DFT results

gaseous HfCl(NMe2)⁻, doublet, anion of: chloro(dimethylamido)hafnium / ωB97X-D3(BJ) / net Hirshfeld charge on the Hf atom: -0.18 e / net Hirshfeld charge on the Cl atom: -0.40 e / q_Hirshfeld(NMe2): -0.42 e / Hf Hirshfeld spin population: 0.97 / Cl Hirshfeld spin population: 0.01 / integrated spin density on the dimethylamido moiety (Hirshfeld partitioning): 0.02
gaseous Hf(OMe)4(CO)⁻, doublet, anion of: carbonyltetramethoxohafnium / ωB97X-D3(BJ) / net Hirshfeld charge on the Hf atom: 0.70 e / min. Hirshfeld charge, single OCH3 ligand: -0.34 e / most positive Hirshfeld fragment charge of a methoxo (OCH₃) ligand: -0.32 e / carbonyl ligand Hirshfeld charge q(CO): -0.36 e / Hf Hirshfeld spin population: 0.20 / minimum spin population on one MeO ligand (Hirshfeld): 0.01
gaseous Hf(OMe)4(PH3), name: tetramethoxo(phosphine)hafnium / ωB97X-D3(BJ) / net Hirshfeld charge on the Hf atom: 0.76 e / min. Hirshfeld charge, single OCH3 ligand: -0.24 e / most positive Hirshfeld fragment charge of a methoxo (OCH₃) ligand: -0.22 e / Hirshfeld fragment charge q(phosphine): 0.18 e
gaseous Hf(OiPr)3⁺, singlet, cation of: triisopropoxohafnium / ωB97X-D3(BJ) / net Hirshfeld charge on the Hf atom: 1.17 e / Hirshfeld charge on each isopropoxo ligand: -0.05 e
gaseous HfEt(NMe2)⁻, doublet, anion of: (dimethylamido)(ethyl)hafnium / ωB97X-D3(BJ) (remark: more diffuse functions might bind the anion more) / net Hirshfeld charge on the Hf atom: -0.20 e / Hirshfeld charge on the ethyl group: -0.42 e / q_Hirshfeld(NMe2): -0.38 e / Hf Hirshfeld spin population: 0.96 / Hirshfeld spin population on the ethyl ligand: 0.02 / integrated spin density on the dimethylamido moiety (Hirshfeld partitioning): 0.02
gaseous HfCl(OH)⁻, doublet, anion of: chloro(hydroxo)hafnium / ωB97X-D3(BJ) / net Hirshfeld charge on the Hf atom: -0.28 e / net Hirshfeld charge on the Cl atom: -0.41 e / Hirshfeld charge on the hydroxyl group: -0.31 e / Hf Hirshfeld spin population: 0.99 / Cl Hirshfeld spin population: 0.01 / Hirshfeld Nα − Nβ for the hydroxo ligand: 0.00
gaseous HfF4(py)⁺, doublet, in loosely held pieces, cation of: tetrafluoro(pyridine)hafnium / ωB97X-D3(BJ) / net Hirshfeld charge on the Hf atom: 1.09 e / minimum Hirshfeld atomic charge q(F): -0.26 e / highest q_Hirshfeld among the F atoms: -0.25 e / Hf Hirshfeld spin population: 0.01 / Hirshfeld spin density on each fluorine atom: 0.00
gaseous Hf(NMe2)3(OH), name: tris(dimethylamido)(hydroxo)hafnium / ωB97X-D3(BJ) / net Hirshfeld charge on the Hf atom: 0.73 e / Hirshfeld charge on each NMe2 ligand: -0.16 e / Hirshfeld charge on the hydroxyl group: -0.24 e